First-principles data

[PBE0] CrSiS₃ in R3̄, rhombohedral (remark: not the ground state): magnetic moment = 0.60 μB per atom